| compound | symmetry | functional | result |
|---|---|---|---|
| Sc4Ag3Au | P4/mmm | r2SCAN | ΔHf -0.42 eV/atom |
| Pd2AuZn5 | I4/mmm | r2SCAN | volume 14.5 Å³ per atom |
| La3Ni6Rh2Pt | R-3m | r2SCAN | average Bader charge of La 1.35 e; average Bader charge of Ni -0.30 e; average Bader charge of Rh -0.53 e; average Bader charge of Pt -1.21 e |
| Tl6Se2S | C2/m | r2SCAN+rVV10 | ΔHf -0.42 eV/atom |
| Cu(BF4)2 (cupric fluoborate) | C2/m | r2SCAN+rVV10 shifted to the HSE06 gap | direct optical absorption onset E_onset at 1 μm⁻¹ 5.91 eV; computed blueshift of the absorption onset from the bandgap 0.96 eV; direct optical absorption onset E_onset at 10 μm⁻¹ 7.58 eV; direct-transition absorption coefficient α(589 nm) 0.00 per μm; ideal PCE at 0.5 μm absorber thickness (direct transitions only) 0.0 % |
| Ca8Zn3CoSi8O28 | P-4 | r2SCAN+U | electron DOS mass mde 0.38 m_e; Nc at 300 K 6e+18 per cm³; energy of the next same-spin conduction band above the lowest conduction band 0.61 eV; absolute energy difference between the majority- and minority-spin conduction band edges 0.02 eV; valence band DOS mass 10 m_e; effective density of states in the valence band at 300 K 8.5e+20 per cm³ |
| Cr(SO4)2 | C2/m | r2SCAN+U+rVV10 | product of resistivity and electron mean free path along the least favourable axis 621 ×10⁻¹⁶ Ω m²; transport spin polarization 100 % |
| ordered AgAlTe0.5Se1.5 | C2 | r2SCAN+rVV10 | energy above the hull (EAH) 29 meV atom⁻¹; cohesive energy of the solid 3.68 eV/atom; density 5.13 g/cc; formation energy E_f calculated with spin–orbit coupling (SOC) -0.619 eV/atom |
| Sr2Ir3 | Cmce | r2SCAN | avg. Bader vol. (Sr) 18.5 Å^3; avg. Bader vol. (Ir) 25.6 Å^3 |
| Cu5Ga4 | P-1 | r2SCAN | product of resistivity and electron mean free path along the least favourable axis 12.8 ×10⁻¹⁶ Ω m² |
| CaIn2TiO6 | R3 | r2SCAN shifted to the HSE06 gap | RI at 589 nm (polarization ⊥ c) 2.14; refractive index nc at 589 nm 2.08 |
| Ag2Hg7P8I6 | C2/m | r2SCAN+rVV10 | Ag 4d electron count per atom (filled states) 9.9; mean energy of the filled silver 4d states measured from the valence band edge -3.51 eV; Hg 5d electron count per atom (filled states) 9.9; mean energy of the filled mercury 5d states measured from the valence band edge -7.07 eV; P 3p electron count per atom (filled states) 3.6; I 5p electron count per atom (filled states) 5.6 |
| YMgPd4Ga2 | P4/mmm | r2SCAN | width of the energy range where the principal components of Re ε differ in sign 0.00 eV; mean imaginary part of the interband dielectric function from 800 to 2500 nm 17 |
| Sc4Ta2Al3C3 | C2/c | r2SCAN | EFG Vzz (Ta) 8.77 ×10²¹ V/m²; Ta quadrupolar asymmetry parameter ηQ 0.42; magnitude of the Ta quadrupole coupling constant 672 MHz; highest zero-field quadrupole resonance frequency of the Ta nuclei 142 MHz |
| C14H9Cl2NO | P21 | HSE06 | computed band gap Eg 4.58 eV |
| AgPu4O12 | P-1 | r2SCAN+U | avg. Bader vol. (Ag) 15.1 Å^3; avg. Bader vol. (Pu) 15.7 Å^3; avg. Bader vol. (O) 15.9 Å^3 |